DFT results

## Si dangling bond (backed by two Si and one O) with added SH near the interface of HfO2/SiO2 on Si(001), in the silicon layer, 0.5 Å away from interface 4 with SiO2, bottom (001) face
r2SCAN meta-GGA results
remark: one site in one model; the site was built around H, so may be tight; a lower structure may be missing; its depth differs with its charge; not checked against measurements
SH binding energy (positive = bound) vs. the free radical, charge state 0 before and after: 3.56 eV
Eb (positive = bound) vs. free SH radical, EF = E_VBM of Si: 3.56 eV
passivation energy relative to a free SH radical (positive for binding), mid-gap Fermi level in Si: 3.56 eV
E_bind (gas-phase SH radical reference, >0 = bound), EF = E_CBM of Si: 3.56 eV

## Ga dangling bond (backed by three N) with added SH near the interface of Al2SiO5 on GaN(0001), Ga-face GaN(0001)/Al2SiO5, interface no. 1, 0.8 Å on the GaN side
HISS results
remark: one site in one model; the site was built around H, so may be tight; a lower structure may be missing; a nearby site is lower; a lower state of another sort isn't counted; its depth differs with its charge; not checked against measurements
SH binding energy (positive = bound) vs. the free radical, charge state +1 before and after: -1.08 eV

## three-N-backbonded Si dangling bond plus SH near the interface between Si3N4 and the polar faces of GaN, 5.1 Å from the N-face GaN (000-1) interface (interface 2) into the amorphous Si3N4
r2SCAN meta-GGA results
remark: one site in one model; the site was built around H, so may be tight; a lower structure may be missing; not checked against measurements
SH binding energy (positive = bound) vs. the free radical, charge state 0 before and after: 2.36 eV
binding energy (positive if bound) relative to a free SH radical, Fermi level at the CBM of GaN: 2.36 eV

## O vacancy with added SH near the interface of amorphous SiO2 on amorphous InGaZnO4, d_int = 0.8 Å (in a-InGaZnO4, from interface #1)
HISS results
remark: one site in one model; a lower structure may be missing; the passivant doesn't stay bonded at the defect; includes a wider rearrangement of the stack; not checked against measurements
SH binding energy (positive = bound) vs. the free radical, charge state +2 before and after: 1.63 eV
Eb(SH) (free-radical reference, EF = E_CBM of a-InGaZnO4, positive if bound): 3.65 eV

## Si dangling bond with three Si back-bonds in the presence of added SH, near the Al2O3/Si(001) interface, top interface Al2O3/Si(001), no. 1, 0.9 Å on the Si side
r2SCAN meta-GGA results
remark: one site in one model; the site was built around H, so may be tight; a lower structure may be missing; the passivant also bonds to other atoms; not checked against measurements
SH binding energy (positive = bound) vs. the free radical, charge state 0 before and after: 1.77 eV
Eb (positive = bound) vs. free SH radical, EF = E_VBM of Si: 1.77 eV
passivation energy relative to a free SH radical (positive for binding), mid-gap Fermi level in Si: 1.77 eV
E_bind (gas-phase SH radical reference, >0 = bound), EF = E_CBM of Si: 1.39 eV

## a C dangling bond (backed by three Si, a C adatom over a second-layer C) with added SH near the interface of SiO2 on the polar faces of 4H-SiC, 0.4 Å into the amorphous SiO2 from interface 1, the Si face, (0001), of 4H-SiC against SiO2
r2SCAN meta-GGA results
remark: one site in one model; the site was built around H, so may be tight; a lower structure may be missing; the passivant also bonds to other atoms; the defect moves or rebonds away from this site; not checked against measurements
SH binding energy (positive = bound) vs. the free radical, charge state +1 before and after: 2.09 eV
binding energy (positive if bound) relative to a free SH radical (Fermi level at the VBM of 4H-SiC): 2.39 eV
binding energy (positive if bound) relative to a free SH radical (Fermi level at mid-gap of 4H-SiC): 2.09 eV